Computed values

rev-vdW-DF2 run on N2H4 adsorbed on N(CH3)2-precovered Mo(321) with 3.6 N(CH3)2 per nm², supercell area of 1.11 nm² finished: shortest adsorbate-to-substrate N–Mo bond distance = 2.30 Å, max. N-H bond length (adsorbate) = 1.05 Å, N–N bond distance in the adsorbate = 1.45 Å